Simulation summary

Compound	Space group	Functional	Result
AgAu3Hg4Se3S	P1	PBEsol	mean distance from Se to its 3 nearest neighbours 2.478 Å
ordered Sn0.5Ge0.5Se0.125S0.875	P1	r²SCAN+rVV10	mean distance from Se to its 3 nearest neighbours 2.618 Å
Nb2WSe6	C2/m	r²SCAN+D3(BJ)	mean distance from Se to its 3 nearest neighbours 2.592 Å
Sn2TaS3TeSe2	Cm	r²SCAN+D3(BJ)	mean distance from Se to its 3 nearest neighbours 2.669 Å; mean distance from Te to its 3 nearest neighbours 2.918 Å
SnSb2TeSe3	P1	r²SCAN+rVV10	mean distance from Se to its 3 nearest neighbours 2.912 Å